First-principles data

With PBEsol, we obtain for BaMg2S3 in P-3m1 a θ_D from the mean sound velocity of 364.1 K.
With PBEsol, we obtain for MoRuSi in I4mm a θ_D from the mean sound velocity of 517.1 K.
Calculations on Cs2PtCl2Br2 in Pmm2 with HISS yield a θ_D from the mean sound velocity of 115.2 K.
With EAM (force field), we obtain for Zr2Pt in Immm a θ_D from the mean sound velocity of 201.3 K.
With PBEsol, we obtain for PdAuZn in Cm a θ_D from the mean sound velocity of 258.1 K.
With HSE12, we obtain for MgScTi in P3m1 a θ_D from the mean sound velocity of 452.9 K.
Calculations on Zr₂TiZn in P4/mmm with PBEsol yield a θ_D from the mean sound velocity of 310.1 K.
With PBEsol, we obtain for V₆AlSn in Amm2 a θ_D from the mean sound velocity of 452.7 K.
Calculations on SrMgTi₂O₆ in Fm-3m with PBEsol yield a θ_D from the mean sound velocity of 722.6 K.
Calculations on AlSiO₃ in P-31m with PBEsol yield a θ_D from the mean sound velocity of 734.9 K.
Calculations on In₂AlAs₂Sb in Cm with PET-OMat-S (machine-learned potential) yield a θ_D from the mean sound velocity of 244.9 K.
With PBEsol, we obtain for Cd₂GeSiN₄ in I-4 a θ_D from the mean sound velocity of 508.9 K.